Computed values

an extra Ta atom in hydrogenated amorphous silicon carbonitride (SiCN:H) with 39% H, mean over cells' lowest sites / HSE06 on r²SCAN geometries (remark: not checked against measurements; the glass is a bond-switching model) / (+2/+1) defect level above the top of the valence band 0.77 eV / (+1/0) defect level above the top of the valence band 2.49 eV
the gas-phase protolysis ScBr3 + H2O2 → Sc(OOH)Br2 + HBr / collision-limit rate theory on ωB97M-V//ωB97X-D3(BJ) (remark: this method missed its lab check on rates; no saddle was found, and the real rate may be far lower) / upper-bound log₁₀[k_∞(100 °C)/(cm³ molec⁻¹ s⁻¹)] -9.4 / upper-bound log₁₀[k_∞(200 °C)/(cm³ molec⁻¹ s⁻¹)] -9.4 / upper-bound log₁₀[k_∞(300 °C)/(cm³ molec⁻¹ s⁻¹)] -9.3 / upper-bound log₁₀[k_∞(400 °C)/(cm³ molec⁻¹ s⁻¹)] -9.3